Compound, Symmetry, System, Functional, Result
Sr₂AsPF₂, Pm, -, PET-MAD-S 1.6 (machine-learned potential), volume 20.1 Å³/atom
SrRhO₆I(112̄0) surface, P312, thickness t = 10.4 Å, r2SCAN, surface energy 1.16 J/m2